Simulation summary

With r2SCAN+rVV10, we obtain for Nb(110) + 9.8 F/nm² (adsorbed on the bare surface) (0.92 nm² cell) (remark: from a provisional projection) a baseline mean ICOHP per surviving Nb–Nb back bond, prior to modification, surface Nb that goes on to bond 2 added F of -2.13 eV and an ICOHP_avg,after of retained Nb–Nb back bonds for surface Nb coordinated by 2 added F of -1.91 eV.